{"formula": "α-cristobalite SiO2(101) with a single-silanol density of 4.9 nm⁻²", "case": "reaction O-SiH2I* + N2O → O-SiHI(OH)* + N2 (oxidant's insertion; following O-H* + SiH2I2 → O-SiH2I* + HI; the grafted Si is bonded to one O of the surface), 1.63 nm² cell", "xc": "HSE06-D3(BJ)//r²SCAN+rVV10", "computed thin-slab band gap with surface states for the starting surface [eV]": 6.29, "E_HOMO − E_vac of the slab before the reaction step [eV]": -7.60, "energy of the slab's lowest unoccupied state relative to the vacuum level before reaction [eV]": -1.30, "computed E_gap (thin slab, incl. surface states, TS) [eV]": 2.90, "computed final-state band gap Eg of the thin slab (with surface states, without any gas-phase product) [eV]": 6.54, "vacuum-referenced highest occupied level of the reacted slab once any volatile product has desorbed [eV]": -7.93}